We ran r²SCAN+rVV10//rev-vdW-DF2 on the reaction cyclo[CH(SiCl)CHCHCHCH]* → (Cp)* + SiCl* on Si-terminated tetragonal MoSi2(112) (remark: the same calculation in rev-vdW-DF2 missed its lab check; the surface itself rearranges) and found that its Ea from the adsorbed reactant is 0.92 eV.
When the reaction TiCp(NH)Cl* → Ti(HCl)CpN* on N/Ti-terminated TiN(100) is calculated with r²SCAN+rVV10//rev-vdW-DF2 (remark: the same calculation in rev-vdW-DF2 missed its lab check; probably too high; only an estimate, as no saddle converged; the top lies below the separated reactants or products), the Ea from the adsorbed reactant is 3.13 eV.
When the elementary step SiH₂Cl₂* + * → SiHCl₂* + H* on NiSi₂(111) with Si termination is calculated with rev-vdW-DF2 (remark: this method missed its lab check), the Ea from the adsorbed reactant is 0.50 eV and the transition-state energy referenced to the vapor-phase reactant is 0.14 eV.
We ran RPBE//rev-vdW-DF2 on the surface reaction Mo(NH₂)Cl₃(ads) → MoCl₃(ads) + NH₂(ads) on Mo/N-terminated β-Mo₂N(001) and found that its Ea from the adsorbed reactant is 1.17 eV.
We ran r²SCAN+rVV10//rev-vdW-DF2 on the reaction Rh(EtCp)(CO)2* → Rh(EtCp)(CO)* + CO* on Rh(111) (remark: the same calculation in rev-vdW-DF2 missed its lab check; it probably has a faster way to split; the slab's lower magnetic state isn't used) and found that its Ea from the adsorbed reactant is 0.02 eV and its transition-state energy referenced to the vapor-phase reactant is -3.87 eV.
We ran rev-vdW-DF2 on the H-transfer step from adsorbed CH₃N(CH₂)NH₂ to the Co(0001) surface, CH₃N(CH₂)NH₂* → CH₃N(CH)NH₂* + H* (remark: this method missed its lab check) and found that its Ea from the adsorbed reactant is 0.51 eV.
We ran RPBE//rev-vdW-DF2 on the reaction Ru(dmbd)(CO)3* → Ru(dmbd)(CO)2* + CO* on Al-terminated RuAl(100) (dmbd: 2,3-dimethylbutadiene) (remark: the reactant is unbound in this method, so this means little) and found that its Ea from the adsorbed reactant is 0.85 eV.
We ran optB88-vdW//rev-vdW-DF2 on the elementary step CH₃CCH₂* → CH₂CCH₂* + H* at the Ni/Si-terminated (111) surface of NiSi (remark: the same calculation in rev-vdW-DF2 missed its lab check) and found that its Ea from the adsorbed reactant is 1.59 eV.